Computed values

At the DFT-r2SCAN level, MgCdCu<sub>2</sub>O<sub>4</sub> (space group Pm) shows an electronic DOS in a window of about ±0.4 eV centered on the Fermi energy of 0.407 states/eV per atom, a DOS spin polarization near E<sub>F</sub> of -73.00 % and a largest local magnetic moment (spin contribution) of 0.612 Bohr magnetons.

At the r²SCAN+rVV10 level, Bi<sub>Ge</sub> in GeSb<sub>2</sub>STe<sub>3</sub> (space group R3m) (1 in 4) shows a substitution energy E<sub>sub</sub> of 0.21 eV.

According to revPBE, the HfMoN<sub>2</sub> (11-20) surface (space group P-6m2) (8.8 Å film) has an electronic DOS in a window of about ±0.2 eV centered on the Fermi energy of 0.438 states/eV per atom.

According to PW91, Sc<sub>2</sub>TiSiO<sub>7</sub> (space group Cm) (remark: doubtful) has a conduction-band effective mass of 3.23 m_0.

At the DFT-r2SCAN level, Pb<sub>3</sub>Sn<sub>2</sub>SSe<sub>4</sub> (space group R3m) shows a calculated minimum direct band gap of 0.221 eV.

At the HSEsol level, a (100) surface slab of CaBGeP (about 8 Å thick (on the ordered crystal's own axes), with Zr for the outermost Ge) shows a calculated minimum direct band gap of 0.480 eV.

According to DFT-PBE, V<sub>O</sub>[0] (site 7 of 8) in ZrTi<sub>2</sub>GeO<sub>8</sub> (space group Pm) (24-atom cell) has a calculated widest DOS gap near the Fermi level E<sub>F</sub> of 2.432 eV and a calculated E<sub>gap</sub> (HOMO-LUMO) of 0.499 eV.

According to DFT-PBE, Mg<sub>8</sub>Zn<sub>4</sub>O<sub>11</sub>Cl (space group P3m1) has an a of 6.192 Å and a cell parameter along the c axis of 7.672 Å.